Compound; Symmetry; Functional; Result
Ni(CO3)(O2); P1; r²SCAN+U+rVV10; "O–O nearest-neighbor distance 1.21 Å; minimum C–O interatomic distance 1.26 Å; minimum Ni–O interatomic distance 2.01 Å"
Ni2PtGa; P4/mmm; r²SCAN+SOC; "orbital moment of Ni for c-axis magnetisation 0.025 Bohr magnetons; orbital moment of Ga for c-axis magnetisation -0.002 Bohr magnetons; Ni orbital moment for magnetization along the a axis 0.009 Bohr magnetons; Ga orbital moment for magnetization along the a axis 0.002 Bohr magnetons"